Calculated properties

Calculations on the gas-phase dissociative ionization e⁻ + TeH(OSiMe3) → Te(OSiMe3)⁺ + H + 2 e⁻ with r2SCAN-D4//ωB97X-D3(BJ) (remark: not checked against measurements) yield a 0 K thermochemical limit for the reaction of 10.30 eV.
Calculations on gaseous Pt(PMe3) (name: (trimethylphosphine)platinum) with ωB97M-V//ωB97X-D3(BJ) yield a Pt 5d character of the orbital vacated on vertical ionization of 47 %, a Pt 6s character of the orbital vacated on vertical ionization of 40 %, a P 3p character of the orbital vacated on vertical ionization of 10 % and an rms radius of the orbital vacated by ionization without geometry relaxation of 1.6 angstrom.
With r2SCAN + T-matrix and Boltzmann transport, we obtain for interstitial H in zinc-blende InP [F-43m] (charge -1, no free-carrier scattering, 1e20 defects/cm³) (remark: this method missed its lab check on dopants that give free carriers; the defect's scattering is probably a little low; rough, as an atom is too loosely held to be harmonic) a lattice thermal conductivity κL at 300 K with the defect modeled as a massless force-constant perturbation of 19.3 W/(m K).
Calculations on the aqueous cleavage of the Si-N bond of SiH(OH)2-NHSiH3 (a cluster model of silicon nitride) by OH⁻ (3 further explicit waters, etchant at 1 mol/L, associative path) with DLPNO-CCSD(T)/CBS//B3LYP-D4 plus ωB97M-V/SMD solvation (remark: this method missed its lab check; ωB97M-V's Si-N barriers are far below those from measured etch rates) yield an effective activation Gibbs energy at 25 °C (maximum rise above the lowest preceding minimum, reactants included) of 52.8 kJ mol⁻¹ and a log10 of the per-bond transition state theory rate in s⁻¹ at 25 °C in 1 M etchant of 3.5.
Calculations on a Ga atom (bonded to 5 O; 2.62 Å from the defect) at interstitial H (charge +1; as a hydroxyl; nearest metals Ga at 2.5 Å, Ga at 2.6 Å, Ga at 2.6 Å, Ga at 3.2 Å and Ga at 3.3 Å) in Ga2O3 in the amorphous state with DFT (r2SCAN) (remark: such values missed their lab check; a learned potential made the glass) yield a ⁷¹Ga quadrupole coupling constant (C_Q) of 20.3 MHz and an EFG tensor asymmetry of 0.43.
Calculations on C15 ScIr2 [No. 227] (r²SCAN geometry) with r2SCAN+SOC + Boltzmann transport with a constant mean free path (remark: the same calculation in r2SCAN missed its lab check; the lattice has imaginary phonons at 295 K in one or more functionals; the mean Hall coefficient's sign depends on the scattering that is assumed) yield a weak-field ordinary Hall coefficient at 295 K of -1.14 ×10⁻¹⁰ m³/C.
With harmonic transition-state theory on optB88-vdW//rev-vdW-DF2, we obtain for the formation of TiN* and Cl* from adsorbed TiNCl on (100)-oriented TiN with N/Ti surface termination (remark: the same calculation in rev-vdW-DF2 missed its lab check on barriers) a log10(kf/s⁻¹) at 200 °C of -0.1, a log10(kf/s⁻¹) at 300 °C of 2.1, a log10(kf/s⁻¹) at 400 °C of 3.6 and a log10 of the site-normalized backward rate constant in s⁻¹ at unit coverages, 300 °C of 11.2.
With DFT-LDA, we obtain for SrTiO3 (perovskite, 8 f.u.) with Sr-for-Ti substitution (×1) and O vacancy (×1) (most stable configuration found, fully relaxed, P1 symmetry, pseudocubic a ≤ b ≤ c) (remark: the same calculation in PBEsol on the r2SCAN+rVV10 structure missed its lab check) an optical dielectric constant along the a axis of 5.45, a high-frequency dielectric constant along b of 5.47 and a clamped-ion dielectric constant in the c direction of 5.47.